Calculations on In2GeSTe2 (P3m1, #156) with DFT (r2SCAN) (remark: without LO-TO splitting) yield a highest-frequency Γ mode without LO–TO splitting of 198 cm^-1.

With optB88-vdW, we obtain for TcAg2Br6 (R-3, #148) (remark: without LO-TO splitting) a highest-frequency Γ mode without LO–TO splitting of 216 cm^-1.

With PET-MAD-S 1.6 (machine-learned potential), we obtain for CdRb2F4 (I4/mmm, #139) (remark: without LO-TO splitting) a highest-frequency Γ mode without LO–TO splitting of 437 cm^-1.

Calculations on In5AgNi2Pd2 (P3m1, #156) with DFT (PBEsol) (remark: without LO-TO splitting) yield a highest-frequency Γ mode without LO–TO splitting of 211 cm^-1.

Calculations on SnCoTi (Pnma, #62) with SevenNet-l3i5 (machine-learned potential) (remark: without LO-TO splitting) yield a highest-frequency Γ mode without LO–TO splitting of 268 cm^-1.

Calculations on Ba2ThAg2Se5 (C2/m) with DFT (PBEsol) (remark: without LO-TO splitting) yield a highest-frequency Γ mode without LO–TO splitting of 201 cm^-1.

Calculations on Fe3MnHf4 (P4/mmm, #123) with DFT (PBEsol) (remark: without LO-TO splitting) yield a highest-frequency Γ mode without LO–TO splitting of 253 cm^-1.

With DFT (PBEsol), we obtain for Pt3Ti3Ge2Si (Imm2, #44) (remark: without LO-TO splitting) a highest-frequency Γ mode without LO–TO splitting of 344 cm^-1.

With PET-MAD-S 1.6 (machine-learned potential), we obtain for Zn2Ag2Ca (I4/mmm, #139) (remark: without LO-TO splitting) a highest-frequency Γ mode without LO–TO splitting of 196 cm^-1.

With DFT (PBEsol), we obtain for Cu4Ag2Pt (R3m, #160) (remark: without LO-TO splitting) a highest-frequency Γ mode without LO–TO splitting of 254 cm^-1.

With DFT (PBEsol), we obtain for Zn2CdSTe2 (I-4m2, #119) (remark: without LO-TO splitting) a highest-frequency Γ mode without LO–TO splitting of 255 cm^-1.

With rVV10, we obtain for TiZr3Se8 (R-3m, #166) (remark: without LO-TO splitting) a highest-frequency Γ mode without LO–TO splitting of 252 cm^-1.

With MACE-MPA-0 (machine-learned potential), we obtain for Ca4Pt3Ag (R-3m) (remark: without LO-TO splitting) a highest-frequency Γ mode without LO–TO splitting of 207 cm^-1.

With PET-OMAD-S+D3(BJ) (machine-learned potential), we obtain for Cd2Rb2SSe2 (C2/m, #12) (remark: without LO-TO splitting) a highest-frequency Γ mode without LO–TO splitting of 363 cm^-1.

Calculations on VTiMnS4 (Cm, #8) with DFT (PBEsol) (remark: without LO-TO splitting) yield a highest-frequency Γ mode without LO–TO splitting of 450 cm^-1.

Calculations on MoTa2HfC3 (R3m, #160) with SevenNet-l3i5 (machine-learned potential) (remark: without LO-TO splitting) yield a highest-frequency Γ mode without LO–TO splitting of 657 cm^-1.

With PET-OMat-S (machine-learned potential), we obtain for V2Nb2C3 (C2/m, #12) (remark: without LO-TO splitting) a highest-frequency Γ mode without LO–TO splitting of 689 cm^-1.

Calculations on In2PSb (I-42d, #122) with PET-OMat-S (machine-learned potential) (remark: without LO-TO splitting) yield a highest-frequency Γ mode without LO–TO splitting of 289 cm^-1.

With DFT (PBEsol), we obtain for Hf2NbWC4 (C2/m) (remark: without LO-TO splitting) a highest-frequency Γ mode without LO–TO splitting of 699 cm^-1.

Calculations on SrCaNb2O6 (I-42m) with DFT (PBEsol) (remark: without LO-TO splitting) yield a highest-frequency Γ mode without LO–TO splitting of 739 cm^-1.

With DFT (PBEsol), we obtain for Pb5S4Te (Immm) (remark: without LO-TO splitting) a highest-frequency Γ mode without LO–TO splitting of 222 cm^-1.